Simulation summary

- ordered In₀.₈Al₀.₂As₀.₄Sb₀.₆ (Cm): DFT (PBEsol) unit-cell edge length a 14.68 Å, cell parameter along the b axis 4.452 Å, lattice parameter c 10.87 Å, mass per unit volume 5.390 g/cm³, nearest-neighbor distance averaged over all atoms 2.630 Å, cell angle beta (conventional cell) 119.7 °
- 3R-MoS₂ (R3m): GLLB-SC theoretical band gap 1.2 eV
- NaYS₂ (R-3m): DFT (PBE) heat of formation -1.9 eV atom⁻¹
- ordered Sn₀.₅Ge₀.₅Se (P2₁/m), two-dimensional crystal, 2-layer-thick film: rev-vdW-DF2 nearest-neighbor distance averaged over all atoms 2.644 Å, thickness d from the bottommost to the topmost atom 19.81 Å, average interlayer distance d 11.36 Å
- (0001)-oriented hexagonal TaSi₂ surface, 4.4-Å-thick slab: r²SCAN+rVV10 electronic DOS in a window of about ±0.2 eV centered on the Fermi energy 0.546 states/eV per atom
- NbMo₅ (Cmmm): PET-OMAD-S (machine-learned potential) incompressibility 241 GPa
- (0001)-oriented hexagonal Na₃P surface (P6₃/mmc), 17.5-Å-thick slab: PET-MAD-S 1.6 (machine-learned potential) surface formation energy 0.4 J/m^2
- TiGe2O6 (C2): DFT (PBE) heat of formation -2.0 eV atom⁻¹